formula	space group	case	method	static ε$_r$	lab value
CaO	-	-	DFT-PBEsol	15.4	static permittivity = 12 (NaCl type)
orthorhombic BaO$_6$SrZr$_2$	Amm2, no. 38	with the lattice vectors of BaSrTi$_2$O$_6$	DFT-PBEsol	36.7	-